DFT results

According to ωB97M-V//ωB97X-D3(BJ), gaseous SbF2Cl (name: chlorodifluoroantimony) has a positive-ion energy change on relaxing from the neutral's geometry of -0.28 eV and an anion relaxation energy (E$_{relaxed}$ − E$_{neutral}$ geometry) of -1.32 eV.
At the ωB97M-V//ωB97X-D3(BJ) level, gaseous PbMe (name: methyllead) shows a positive-ion energy change on relaxing from the neutral's geometry of -0.03 eV and an anion relaxation energy (E$_{relaxed}$ − E$_{neutral}$ geometry) of -0.04 eV.
According to ωB97M-V//ωB97X-D3(BJ), gaseous TiHF (name: fluorohydridotitanium) has a positive-ion energy change on relaxing from the neutral's geometry of -0.27 eV.
According to ωB97M-V//ωB97X-D3(BJ), gaseous Hf(CF3)(OMe)3 (name: trimethoxo(trifluoromethyl)hafnium) has a cation relaxation energy (E$_{rearranged}$ − E$_{neutral}$ geometry) of -1.46 eV.
At the ωB97M-V//ωB97X-D3(BJ) level, gaseous Ir(C5Me5)(C2H4) (name: (ethylene)(pentamethylcyclopentadienyl)iridium) shows a positive-ion energy change on relaxing from the neutral's geometry of -0.50 eV and an anion relaxation energy (E$_{relaxed}$ − E$_{neutral}$ geometry) of -0.26 eV.
At the ωB97M-V//ωB97X-D3(BJ) level, gaseous SeO(OH)2 (name: dihydroxooxoselenium) shows a positive-ion energy change on relaxing from the neutral's geometry of -0.37 eV.
According to ωB97M-V//ωB97X-D3(BJ), gaseous TaMe4 (name: tetramethyltantalum) (remark: a structure keeps a stray imaginary mode) has a positive-ion energy change on relaxing from the neutral's geometry of -0.45 eV and an anion relaxation energy (E$_{relaxed}$ − E$_{neutral}$ geometry) of -0.15 eV.
According to ωB97M-V//ωB97X-D3(BJ), gaseous Fe(CO)4(NH3) (name: amminetetracarbonyliron) has a positive-ion energy change on relaxing from the neutral's geometry of -0.88 eV and an adiabatic minus vertical energy of the anion (relaxed anion is a loose complex of fragments) of -1.05 eV.